DFT results

Calculations on BaAl2(CN2)4 in P21212 with HSE06 yield a calculated band gap of 3.81 eV.
Calculations on MgSc2O4 in Fd-3m with r²SCAN, quasi-harmonic to first order yield a r²SCAN orientation-averaged coefficient of linear thermal expansion at room temperature of 6.8 ppm/°C, an average linear thermal expansion coefficient from 300 to 1000 K calculated with r2SCAN of 8.4 ppm/°C, a thermodynamic Gruneisen parameter γth at room temperature from the r2SCAN meta-GGA of 1.18 and a constant-volume thermal pressure coefficient at room temperature from the r2SCAN functional of 3.08 MPa/K.
With r2SCAN, we obtain for Zr₃ON₃ in I4̄3m a density ρ of 5.72 g/cm³, an E_hull (compound itself excluded from the hull) of 106 meV per atom, an E_coh of 7.07 eV per atom and an electronic DOS g(EF) of 0.17 per eV per atom.
With r²SCAN+rVV10, we obtain for ZnAlPSe in R3m a shear modulus G of 41 GPa and an E of 104 GPa.
With r2SCAN, we obtain for Mn₂SbTe in P6̄m2 a bulk modulus K of 55 GPa.
With r²SCAN+DMFT at 600 K with a fixed double counting, we obtain for Fe₃Co₃Rh₂ in P4/mmm (double counting: fixed, bands: r2scan, kelvin: 600) a relative change in resistivity for a tenfold reduction in the assumed scattering rate of 9 %, a paramagnetic-state power factor at 600 K from dynamical mean-field theory of 0.0 μW/(cm K²) and an electronic thermal conductivity at 600 K from DMFT of 21.0 W/mK.
Calculations on indium(I) iodide (InI) in Fm3̄m with r²SCAN+rVV10 yield a density ρ of 4.93 g/cm³, an E_hull (compound itself excluded from the hull) of 62 meV per atom and an E_coh of 2.51 eV per atom. As measured, InI (Cmcm) has a density of 5.32 g/cm³ and a cohesive energy of 2.35 eV per atom.
With r²SCAN+rVV10, we obtain for the (001) surface of tin monosulfide (SnS) in P4₁2₁2 a specific surface energy of 0.09 J m-2.
With a learned potential, Reuss's bound at 300 K, on a structure that the potential relaxed and DFT didn't, we obtain for SrRh₂O₄ in Pnma a MLFF Reuss bound on the bulk modulus at room temperature of 190.3 GPa.
With r2SCAN, we obtain for the (001) surface of LaAg8Al4 in I4/mmm an E_vac − EF of 4.06 eV.
With PBEsol, we obtain for LiGe in Cmcm a density ρ of 3.99 g/cm³, an E_hull (compound itself excluded from the hull) of 47 meV per atom and an electronic DOS g(EF) of 0.21 per eV per atom. When LiGe (I41/a) is measured, the density is 3.75 g/cm³.
With r2SCAN, we obtain for HfMo2 in Fd-3m a transport spin polarization (negative if minority spins dominate) of 0.00 %, a ħω_p (minimum over directions) of 5.12 eV, a ħω_p (largest principal component) of 5.12 eV, a ρλ product of 12.1 10⁻¹⁶ Ω m², a resistivity times electron mean free path along the axis where the product is smallest of 12.1 10⁻¹⁶ Ω m² and a resistivity–mean free path product along the least favorable axis of 12.1 10⁻¹⁶ Ω m².
With r2SCAN, we obtain for the (311̄) surface of Ba₂Pb₃O₈ in C2/m a VBM depth below vacuum of 6.15 eV.
Calculations on AgAsS in Pnma with r2SCAN yield a magnetization M of 0.00 μ_B/atom.
Calculations on KNaTaWO₆ in R3m with PBEsol yield a 300 K nanowire resistivity for a square cross section 8 nm on a side of 37.5 μΩ cm.
With r²SCAN+rVV10, we obtain for the (110) surface of beryllium silicon nitride (BeSiN₂) in Pca2₁ a VBM depth below vacuum of 5.92 eV.
Calculations on the (120) surface of Sc₂Si₃ in Fdd2 with r2SCAN yield a specific surface energy of 1.10 J m-2.
Calculations on Ta3Sb in Pm-3n (spin-orbit: if heavy) with Ziman's formula (on r²SCAN's electron-phonon coupling, with PBEsol's spin-orbit correction) yield a temperature coefficient of the phonon-limited resistivity at room temperature (r2SCAN, with any spin-orbit correction) of 0.355 % per K.
Calculations on MoSi2N4 in P63/mmc with r²SCAN with the gap of HSE06, with independent particles yield an imaginary part of the film's refractive index at 193 nm of 1.30 and a thin-film refractive index (n) at λ = 193 nm of 2.94.
Calculations on FeCoPt₂ in P4/mmm with r2SCAN yield a maximum local magnetic moment of 3.37 μB, a saturation magnetization of 1.27 T, an abs(P(EF)) of 34 % and a min(E_non-FM) − EFM of 22 meV per magnetic atom.
With r2SCAN, we obtain for Li₄ZnGa₂ in R3̄m a fraction of the positive contribution to thermal expansion canceled by modes with negative Grüneisen parameters at room temperature (r2SCAN) of 0.00 %, a r2SCAN full-QHA average linear CTE at room temperature of 34.6 ppm/°C and an Eα² at room temperature (Young's modulus E, mean linear CTE α from r2SCAN) of 74.6 J/(m³ K²).
With LDA against the same mixture relaxed again, we obtain for CoScTe in F-43m (compare: mixture) a LDA energy relative to the mixture of competing phases of -55 meV per atom.
With r2SCAN, we obtain for BaLa4O6 in Cmcm a ΔEf of -3.24 eV per atom.
With Boltzmann equation in PET-MAD, on a structure that the potential relaxed and DFT didn't, with Ge's mass set to 195, we obtain for yttrium oxyorthogermanate (Y₂GeO₅) in C2/m (temperature: 300, mass of: Ge, mass: 195.0) a wave-like tunneling fraction of κL at room temperature from the Boltzmann transport equation with a machine learning potential and one element's atomic mass altered of 3.87 %, a 4ph share of the total scattering rate of heat-carrying phonons at room temperature (phonon BTE with an ML potential, mass substitution on one element) of 3.3 %, a mean free path Λ50 at which the normalized cumulative κ_lat reaches 0.5 (BTE with an ML potential, one element's mass modified, T = 300 K) of 75.6 nm, a κ_lat(300 K) along the a axis from the BTE with MLIP force constants and mass substitution on one element of 7.55 W/mK, a b-axis lattice thermal conductivity κ_lat at room temperature with mass substitution on one element (machine-learned interatomic potential, phonon BTE) of 13.72 W/mK and a lattice thermal conductivity along the c axis at room temperature (BTE, machine-learning potential) with the atomic mass of one element changed of 10.97 W/mK.